Simulation summary

When Rh6USi4 in P-6m2 is calculated with r²SCAN, the site moments (U) is 2.03 μB.